Simulation summary

With LC-ωPBE-D3(BJ)/SMD//B3LYP-D4, we obtain for OH⁻-induced Si–Si bond breaking in SiH(OSiH3)2–SiH3 in water (cluster model for native silicon oxide) (associative pathway, 3 additional explicit waters, etchant concentration 1 mol/L) (remark: this method missed its lab check; rough, as its top isn't a saddle) a Gibbs free energy of activation ΔG‡ at 25 °C for the greatest climb from the reactants or any previously reached minimum of 43.9 kJ mol⁻¹ and a log10 of the per-bond transition state theory rate in s⁻¹ at 25 °C in 1 M etchant of 5.1.
With PBEsol, we obtain for Ru (P63/mmc) (in biaxial tension in (0001), equal strains in the plane, free along its normal) an average in-plane true stress at 0.8% biaxial strain of 5.48 GPa, an average in-plane true stress at 2% biaxial strain of 12.8 GPa, an average in-plane true stress at 4% biaxial strain of 22.7 GPa, an average in-plane true stress at 6% biaxial strain of 29.8 GPa, an average in-plane true stress at 8% biaxial strain of 34.6 GPa and an average in-plane true stress at 10% biaxial strain of 37.5 GPa.
Calculations on electron-impact cracking of SiH(NiPr2) gas to Si(NiPr2)⁺ + H + 2e⁻ with ωB97M-V//ωB97X-D3(BJ) (remark: not checked against measurements) yield a 0 K thermochemical threshold energy of 8.93 eV.
With HSE06 on r2SCAN geometries, we obtain for a Zn atom (bonded to 4 O at 1.92 to 2.08 Å) in amorphous InGaZnO4 (defect-free, quenched sample 3) (remark: such values missed their lab check; a learned potential made the glass) a C_Q(⁶⁷Zn) of 25.2 MHz.
Calculations on indium-site ruthenium in Al7InN8 (Cm, no. 8) (ordered alloy) with r2SCAN (remark: this charge state isn't settled) yield a ruthenium Bader net charge at a total defect charge of -1 of 0.76 e.
Calculations on Ir(cyclo[CCHCHCHCH])(C2H4)2* dissociation to Ir(C2H4)2* + cyclo[CCHCHCHCH]* over the Al/Ir-terminated (110) facet of IrAl with rev-vdW-DF2 yield an iridium-carbon distance in the activated complex (bond being broken) of 2.44 angstrom, a magnitude of the imaginary frequency at the transition state in the rigid-slab approximation of 134 1/cm, a Bader charge on the adsorbate in the transition state (net) of -1.09 e and a zero-point energy correction to the forward activation energy of 0.00 eV.
With PBE0-D3(BJ)//ωB97X-D3(BJ), we obtain for the entrance-channel complex of the gas-phase RhCl(PF3) + NH3 → RhH(NH2)Cl(PF3) oxidative addition (in the S = 1 spin state) (remark: not checked against measurements) an enthalpy relative to the separated reactants at 298 K of -92.7 kJ mol⁻¹.
Calculations on the reaction Si-O + H2 → Si-H + H-O of one molecule with one Si-O bond in HfSiO4 in non-crystalline form (at one Si–O–Si linkage of 130°, 1.6 Å breaking bond selected for a low-energy final state, target Si bonded to 4 O, leaving O to 2 Si) with r2SCAN on r2SCAN+rVV10 geometries (remark: not checked against measurements; a learned potential made the glass; the search is unsure in glasses with a metal) yield a relative energy ΔE of the reactant complex (free gas + empty glass = 0) of 0.05 eV.
With r2SCAN, we obtain for an O atom (bonded to 1 In and 3 Ga; 3.07 Å from the defect) at interstitial H (charge +1; as a hydroxyl; nearest metals Ga at 2.4 Å, Ga at 2.4 Å, Ga at 2.7 Å, Ga at 2.8 Å and Ga at 3.0 Å) in amorphous InGaO_x (In/Ga = 1/2) (remark: not checked against measurements; a learned potential made the glass; includes a lasting rearrangement of the glass; without the cell's charged background, about 0.2 eV higher per unit of positive charge; with the core hole its sign may differ) an O 1s BE shift (initial state only) vs. mean O BE of the defect-free film of -0.18 eV and an O 1s BE shift (initial state only, same atom, defective minus pristine) of -0.04 eV.
With r2SCAN+rVV10, we obtain for Sn(NMe2)4 adsorbed on bare monoclinic ZrO2(-111) (molecular adsorption, coverage 0.75 nm⁻²) a net Bader charge of the adsorbate of 0.05 e and a vacuum level shift ΔE_vac due to adsorption of -0.31 eV.
With r2SCAN+rVV10, we obtain for antipolar orthorhombic (Pbca) HfO2 with Ni on 9.38% of the cation sites and compensating vacancies on 4.69% of the O sites (stress-free, one quasi-random Hf29Ni3O61 cell) (remark: not checked against measurements; an electronic state is unsure) a ΔE relative to the polar Pca2_1 phase of -10.8 meV per formula unit.
Calculations on a Hf atom (bonded to 7 O at 2.06 to 2.29 Å; 5.1 Å into the monoclinic HfO2(010) from the electrode's outer plane) in a stack of monoclinic HfO2(010) between Pt(111) electrodes with PBEsol ΔSCF on r2SCAN geometries (remark: atoms' shifts narrowly missed their lab check; one small model of the interface; the shift's zero is unsure by a few tenths of an eV; the frozen core made Hf's shifts 21% too large in test molecules) yield a Hf 4f BE shift (reference: mean peak position in monoclinic HfO2(010), 3–5.5 Å from the metal) of 0.27 eV, a hafnium 4f chemical shift excluding final-state screening, referred to the average photoemission line in monoclinic-phase HfO2(010) between 3 and 5.5 Å from the metal of 0.33 eV and a final-state contribution to the Hf 4f core-level shift relative to the mean line 3 to 5.5 Å from the metal in monoclinic HfO2(010) of -0.06 eV.